DFT results

At the DFT-LDA level, IrCu2 in I4/mmm (-1% biaxial strain in the (110) plane) shows a mean atomic volume of 11.9 Å^3/atom.